First-principles data

Formula, Symmetry, System, Theory, Remark, Result
cubic NiAl, Pm-3m, "under uniaxial strain perpendicular to (110), in-plane lattice parameters fixed", DFT-PBEsol, past the first instability in r2SCAN, tensile Cauchy stress σ at a strain of 12% 24.2 GPa; tensile Cauchy stress σ at a strain of 15% 26.7 GPa; tensile Cauchy stress σ at a strain of 18% 28.2 GPa; tensile Cauchy stress σ at a strain of 21% 28.9 GPa; tensile Cauchy stress σ at a strain of 24% 28.5 GPa; tensile Cauchy stress σ at a strain of 27% 27.4 GPa
N2H4 adsorbed on Ru(10-15) precovered with 0.6 cymene per nm², -, "1.69 nm² cell, cymene: p-cymene", optB88-vdW//rev-vdW-DF2, the same calculation in rev-vdW-DF2 missed its lab check on clean surfaces; the search may have missed a lower arrangement of the layer; the clean surface's cell may differ in width, adsorption energy penalty vs. the clean surface (positive = weaker binding) 0.12 eV
beta-Si3N4, -, "Ge at the Si position paired with Hf at the Si position, lowest-energy configuration for each charge state", DFT-r2SCAN, not checked against measurements, "relaxation volume in charge state -2 with the Fermi level at the valence band maximum 16.5 Å^3; Ω_rel for q = -2 with EF at the conduction-band minimum 11.9 Å^3; linear strain dependence of the formation energy under in-plane biaxial tension on (001), defect charge -2, Fermi level pinned at the valence band edge -613 meV/%; strain derivative of the defect formation energy for uniaxial stress along [100] (tensile strain positive), charge state -2, EF at the VBM, minimum over defect orientations -271 meV/%; maximum strain derivative of the defect formation energy over orientations, uniaxial tension along [100], charge state -2, Fermi level at the VBM -85 meV/%"
hexagonal WC, P-6m2, "Cd diffusion via vacancies, replacing carbon, with a carbon-site vacancy as its partner", RPBE on r²SCAN geometries, the same calculation in r2SCAN missed its lab check; an upper bound, activation energy of diffusion at a fixed vacancy concentration 2.38 eV
TaC, Fm-3m, "free-standing 1.16 nm thick (111) film, 9 atomic layers, both faces Ta-terminated, 300 K, current along [10-1]", RPBE on rescaled r²SCAN geometries, not checked against measurements, Sharvin conductance per unit width with EF shifted by -0.2 eV 7.47 G₀/nm; Sharvin conductance per unit width with EF shifted by -0.1 eV 5.64 G₀/nm; Sharvin conductance per unit width with EF shifted by +0.1 eV 8.24 G₀/nm; Sharvin conductance per unit width with EF shifted by +0.2 eV 9.42 G₀/nm
Ti substituting for Al at the coincidence interface of RuAl(110) with Si-terminated 3C-SiC(111), -, "substituting on the most open Al site, one solute atom per 1.64 nm², matched at 13:20 surface cells, rotated by 16.1°, SiC strained by 0.8% and -1.3%", DFT-r2SCAN, "not checked against measurements; an idealized interface, with no sites tried inside the SiC; the host has moments that may be an artifact", "solute binding energy relative to a substitutional site in bulk RuAl, negative if bound 0.23 eV"
non-crystalline In-Zn oxide of metal composition In:Zn = 1:2, -, "O atom (neighbours In at 2.12 Å (which has 6 O), In at 2.18 Å (6 O), Zn at 2.20 Å (5 O), In at 2.28 Å (5 O)), defect-free, melt-quenched sample 6, broadened by 1 eV, energy scale aligned to the experimental peak of ZnO", r²SCAN with a full core hole, not checked against measurements; a learned potential made the glass, O K-edge XAS peak cross-section (1st of 4 peaks) 1.02 Mb; O K-edge XAS peak cross-section (peak 2 of 4) 0.65 Mb; photoabsorption cross-section σ at the 3rd of 4 O K-edge peaks 0.76 Mb; absolute height of the 4th of 4 oxygen K-edge XAS peaks 0.41 Mb
P63mc phase of AlN incorporating 1.3×10²¹ Te atoms per cm³ in place of 2.78% of its N atoms, -, "neutral dopants in periodic images, cell of undoped host at r2SCAN, Cs, no SOC", LAK on r²SCAN geometries, not checked against measurements; the valence band edge is ill-defined, "theoretical minority-spin in-gap impurity band centroid above the valence band edge 0.62 eV; theoretical E_bottom(in-gap impurity band, minority spin) − E_VBM 0.22 eV; theoretical in-gap impurity band (IB) upper edge for minority spin (VBM = 0) 1.08 eV; degree of filling of the minority-spin dopant band in the forbidden gap 100 %; fraction of the minority-spin in-gap impurity band localized on Te 40 %; fraction of the minority-spin in-gap impurity band localized on the nearest neighbors of Te 8 %"